| Compound | Theory | Work of separation [J/m²] | Work of adhesion (at most twice the metal's surface energy) [J/m²] | Contact angle [degrees] | Spacing [Å] |
|---|---|---|---|---|---|
| Al(111) bonded to Al-terminated AlB$_2$(10−14) | r²SCAN+rVV10 | 1.87 | 1.87 | 35 | 1.83 |